r²SCAN run on TaPd5P [P4/mmm] finished: mean Bader basin volume (Ta) = 13.2 Å³, mean Bader basin volume (Pd) = 16.0 Å³, mean Bader basin volume (P) = 13.4 Å³
r²SCAN run on In6SnBi [P4/mmm] finished: mean Bader basin volume (In) = 26.4 Å³, mean Bader basin volume (Sn) = 29.7 Å³, mean Bader basin volume (Bi) = 32.1 Å³
r²SCAN run on LiZrNiGa [F-43m] finished: mean Bader basin volume (Li) = 3.0 Å³, mean Bader basin volume (Zr) = 15.2 Å³, mean Bader basin volume (Ni) = 18.2 Å³, mean Bader basin volume (Ga) = 19.6 Å³
r²SCAN run on Mg3ZrPd4 [P4/mmm] finished: mean Bader basin volume (Mg) = 5.6 Å³, mean Bader basin volume (Zr) = 14.3 Å³, mean Bader basin volume (Pd) = 25.0 Å³
r²SCAN run on Pr2MoO6 [I41/acd] finished: mean Bader basin volume (Pr) = 17.2 Å³, mean Bader basin volume (Mo) = 9.9 Å³, mean Bader basin volume (O) = 14.6 Å³
r²SCAN run on Ti3Zn2In [P4/mmm] finished: mean Bader basin volume (Ti) = 12.8 Å³, mean Bader basin volume (Zn) = 19.1 Å³, mean Bader basin volume (In) = 23.6 Å³
r²SCAN run on IrCu4Zn [Cmmm] finished: mean Bader basin volume (Ir) = 18.0 Å³, mean Bader basin volume (Cu) = 11.3 Å³, mean Bader basin volume (Zn) = 10.5 Å³
r²SCAN run on Ni8Si2P [Immm] finished: mean Bader basin volume (Ni) = 10.6 Å³, mean Bader basin volume (Si) = 10.3 Å³, mean Bader basin volume (P) = 12.6 Å³
r²SCAN run on VNi6Ga [P4/mmm] finished: mean Bader basin volume (V) = 8.9 Å³, mean Bader basin volume (Ni) = 11.2 Å³, mean Bader basin volume (Ga) = 11.1 Å³
r²SCAN run on Rb2(HF)(BF4)F [Cm] finished: mean Bader basin volume (Rb) = 25.9 Å³, mean Bader basin volume (B) = 1.0 Å³, mean Bader basin volume (H) = 0.9 Å³, mean Bader basin volume (F) = 16.5 Å³
r²SCAN run on Pd4CuAs2 [P4/mmm] finished: mean Bader basin volume (Pd) = 16.6 Å³, mean Bader basin volume (Cu) = 11.3 Å³, mean Bader basin volume (As) = 15.4 Å³
r²SCAN run on PdGaTeO6 [C2/c] finished: mean Bader basin volume (Pd) = 12.9 Å³, mean Bader basin volume (Ga) = 6.8 Å³, mean Bader basin volume (Te) = 8.6 Å³, mean Bader basin volume (O) = 11.7 Å³
r²SCAN run on Ru2FeSi [P4/mmm] finished: mean Bader basin volume (Ru) = 15.6 Å³, mean Bader basin volume (Fe) = 10.1 Å³, mean Bader basin volume (Si) = 9.6 Å³
r²SCAN+rVV10 run on BaZnCl4 [Pnna] finished: mean Bader basin volume (Ba) = 26.2 Å³, mean Bader basin volume (Zn) = 12.2 Å³, mean Bader basin volume (Cl) = 32.2 Å³
r²SCAN+U+rVV10 run on MoBr4 (molybdenum tetrabromide) [Cmc21] finished: mean Bader basin volume (Mo) = 14.1 Å³, mean Bader basin volume (Br) = 32.8 Å³
r²SCAN run on Cu15Au4Ge [P4/mmm] finished: mean Bader basin volume (Cu) = 11.4 Å³, mean Bader basin volume (Au) = 18.1 Å³, mean Bader basin volume (Ge) = 14.8 Å³
r²SCAN run on HoNi2B2 [C2/c] finished: mean Bader basin volume (Ho) = 14.8 Å³, mean Bader basin volume (Ni) = 12.8 Å³, mean Bader basin volume (B) = 9.4 Å³
r²SCAN run on Sc2IrGa [P4/mmm] finished: mean Bader basin volume (Sc) = 10.5 Å³, mean Bader basin volume (Ir) = 27.4 Å³, mean Bader basin volume (Ga) = 21.4 Å³
r²SCAN+rVV10 run on Ag3SbSe2S2 [C2] finished: mean Bader basin volume (Ag) = 21.4 Å³, mean Bader basin volume (Sb) = 20.9 Å³, mean Bader basin volume (Se) = 29.1 Å³, mean Bader basin volume (S) = 25.5 Å³
r²SCAN run on Ra3Tc2O7 [I4/mmm] finished: mean Bader basin volume (Ra) = 25.1 Å³, mean Bader basin volume (Tc) = 10.6 Å³, mean Bader basin volume (O) = 12.5 Å³
r²SCAN run on AlTi2V2S8 [Imm2] finished: mean Bader basin volume (Al) = 5.5 Å³, mean Bader basin volume (Ti) = 9.0 Å³, mean Bader basin volume (V) = 9.8 Å³, mean Bader basin volume (S) = 25.1 Å³
r²SCAN run on LiPd2Al4 [R-3m] finished: mean Bader basin volume (Li) = 3.1 Å³, mean Bader basin volume (Pd) = 33.2 Å³, mean Bader basin volume (Al) = 9.4 Å³
r²SCAN run on SrAg4Sn [F-43m] finished: mean Bader basin volume (Sr) = 18.1 Å³, mean Bader basin volume (Ag) = 20.4 Å³, mean Bader basin volume (Sn) = 29.3 Å³
r²SCAN+U run on SrMnSeO6 [P312] finished: mean Bader basin volume (Sr) = 17.4 Å³, mean Bader basin volume (Mn) = 6.7 Å³, mean Bader basin volume (Se) = 6.2 Å³, mean Bader basin volume (O) = 13.8 Å³
r²SCAN+rVV10 run on KPbAcCl6 [P42nm] finished: mean Bader basin volume (K) = 21.0 Å³, mean Bader basin volume (Pb) = 24.6 Å³, mean Bader basin volume (Ac) = 25.1 Å³, mean Bader basin volume (Cl) = 37.8 Å³
r²SCAN run on Sc2PtCuGa4 [Amm2] finished: mean Bader basin volume (Sc) = 11.5 Å³, mean Bader basin volume (Pt) = 23.9 Å³, mean Bader basin volume (Cu) = 16.3 Å³, mean Bader basin volume (Ga) = 16.9 Å³
r²SCAN run on Ta4Mo3Rh [Pmmm] finished: mean Bader basin volume (Ta) = 15.0 Å³, mean Bader basin volume (Mo) = 17.5 Å³, mean Bader basin volume (Rh) = 19.0 Å³
r²SCAN run on Ba2LuBiO6 [R-3] finished: mean Bader basin volume (Ba) = 23.1 Å³, mean Bader basin volume (Lu) = 11.4 Å³, mean Bader basin volume (Bi) = 12.0 Å³, mean Bader basin volume (O) = 14.2 Å³
r²SCAN+rVV10 run on C7H7NO5U [P-1] finished: mean Bader basin volume (N) = 13.1 Å³, mean Bader basin volume (H) = 5.6 Å³, mean Bader basin volume (U) = 14.6 Å³, mean Bader basin volume (C) = 9.1 Å³, mean Bader basin volume (O) = 16.1 Å³
r²SCAN run on Rh2FeGa [Fm-3m] finished: mean Bader basin volume (Rh) = 16.3 Å³, mean Bader basin volume (Fe) = 10.0 Å³, mean Bader basin volume (Ga) = 11.1 Å³
r²SCAN run on MnAl3 [P42/mnm] finished: mean Bader basin volume (Mn) = 29.8 Å³, mean Bader basin volume (Al) = 11.7 Å³
r²SCAN run on K2LiV5O14·5H2O [P-1] finished: mean Bader basin volume (K) = 20.4 Å³, mean Bader basin volume (Li) = 3.2 Å³, mean Bader basin volume (V) = 6.4 Å³, mean Bader basin volume (O) = 15.5 Å³, mean Bader basin volume (H) = 2.0 Å³